## OH-terminated amorphous SiO2 (4.1 OH nm⁻²), reaction benzotriazole → C6H4N3* + H* (by N-H scission, opening one of the surface's Si-O bonds), 1.45 nm² cell, gas at 10 Pa
transition-state theory on r2SCAN+rVV10 results
remark: this method missed its lab check on sticking probabilities; one patch of a glass that a learned potential made; the slab has a lower form; with estimated vibrations
log10 of the pre-exponential factor for the reaction from the adsorbed state in s⁻¹ at 250 °C: 12.7
log10(k/s⁻¹) from the adsorbed state at 250 °C: -4.4

## bare Ru(0001), reaction Ru(tmm)(CO)3 → C7H5O3Ru* + H* (by C-H scission; Ru(tmm)(CO)3 = tricarbonyl(trimethylenemethane)ruthenium) at a full inhibitor layer of 3-hexyne (bound by hexyne → C6H9* + ½ H2; 3.2 per nm²), less one molecule per cell,, 1.57 nm² cell, gas at 10 Pa
transition-state theory on r2SCAN+rVV10 results
remark: not checked against measurements; with estimated vibrations
log10 of the pre-exponential factor for the reaction from the adsorbed state in s⁻¹ at 250 °C: 12.5
log10(k/s⁻¹) from the adsorbed state at 250 °C: 2.3

## bare tungsten(110), reaction [O]* + Hf(NMe2)4 → NMe2* + [O]Hf(NMe2)3 (Hf(NMe2)4 = tetrakis(dimethylamido)hafnium) at a full inhibitor layer of butanoic acid (bound by nPrCOOH → C4H7O* + O* + ½ H2; 4.0 per nm²), 1.48 nm² cell, gas at 10 Pa
transition-state theory on r2SCAN+rVV10 results
remark: not checked against measurements; an upper limit; from a constrained structure, not a true saddle; the true top may be higher; with estimated vibrations
log10 of the pre-exponential factor for the reaction from the adsorbed state in s⁻¹ at 250 °C: 8.5
log10(k/s⁻¹) from the adsorbed state at 250 °C: -9.3

## amorphous Al2O3 with 7.2 OH per nm², reaction O-H* + MoO2Cl2 → O-MoO2Cl* + HCl at a full inhibitor layer of 1,2-ethanedithiol (bound by ethanedithiol + OH* → C2H5S2* + H2O; 2.7 per nm²), less one molecule per cell,, 1.11 nm² cell, gas at 10 Pa
transition-state theory on r2SCAN+rVV10 results
remark: not checked against measurements; one patch of a glass that a learned potential made; the slab has a lower form; with estimated vibrations
log10 of the pre-exponential factor for the reaction from the adsorbed state in s⁻¹ at 400 °C: 13.2
log10(k/s⁻¹) from the adsorbed state at 400 °C: 5.2